DFT results

* ordered AlSb0.5As0.5 [P4/mmm]: rev-vdW-DF2 (remark: doubtful: the cell and its end members may not have kept one structure) energy of mixing from AlAs and AlSb in the Fm-3m structure 63.77 meV/atom